{"formula": "Gd4SnPTe2", "sg": "P2/m", "xc": "DFT-PBEsol", "ρ_calc [g/cm³]": 7.768, "⟨dNN⟩ [Å]": 2.953, "lattice parameter a [Å]": 7.396, "cell length b [Å]": 4.239, "lattice parameter c [Å]": 7.461, "conventional-cell β [degrees]": 109.1}